DFT results

[PET-OMAD-S (machine-learned potential)] ZrTlAg3S4 (P-43m, No. 215) (remark: without LO-TO splitting): ω_max(Γ) = 385 1/cm
[MACE-MPA-0 (machine-learned potential)] NiPd3Mn2 (C2/m, No. 12) (remark: without LO-TO splitting): ω_max(Γ) = 206 1/cm
[PET-OMat-S (machine-learned potential)] In3Al2P5 (R3m) (remark: without LO-TO splitting): ω_max(Γ) = 433 1/cm
[rVV10] tetrafluorobenzene (P21/c, No. 14) (remark: without LO-TO splitting): ω_max(Γ) = 3152 1/cm
[DFT (PBEsol)] SrLaZn2Si2 (P-3m1) (remark: without LO-TO splitting): ω_max(Γ) = 319 1/cm
[DFT-LDA] Ba2TlSbO6 (R-3) (remark: without LO-TO splitting): ω_max(Γ) = 677 1/cm
[MACE-MPA-0 (machine-learned potential)] Ti4AsSb2Bi (P2/m, No. 10) (remark: without LO-TO splitting): ω_max(Γ) = 254 1/cm
[rVV10] C6H16ClN (P31c), at 0.5 GPa (remark: without LO-TO splitting): ω_max(Γ) = 3049 1/cm
[EAM (force field)] FePdNi6 (P-6m2) (remark: without LO-TO splitting): ω_max(Γ) = 290 1/cm
[GFN1-xTB (tight binding)] Al4SbAs3 (Amm2, No. 38) (remark: without LO-TO splitting): ω_max(Γ) = 369 1/cm
[PET-OMat-S (machine-learned potential)] GaNiPtLi (F-43m, No. 216) (remark: without LO-TO splitting): ω_max(Γ) = 441 1/cm
[optPBE-vdW] AlInPSb (P2221, No. 17) (remark: without LO-TO splitting): ω_max(Γ) = 353 1/cm
[rVV10] C3H9ClPb (P21/m, No. 11) (remark: without LO-TO splitting): ω_max(Γ) = 3133 1/cm
[DFT (PBEsol)] indium gallium zinc oxide (R3m, No. 160) (remark: without LO-TO splitting): ω_max(Γ) = 625 1/cm
[MACE-MPA-0+D3(BJ) (machine-learned potential)] Sc2LiAgS4 (Ima2) (remark: without LO-TO splitting): ω_max(Γ) = 398 1/cm
[MACE-MPA-0 (machine-learned potential)] CoNi3Pd2 (P3m1) (remark: without LO-TO splitting): ω_max(Γ) = 258 1/cm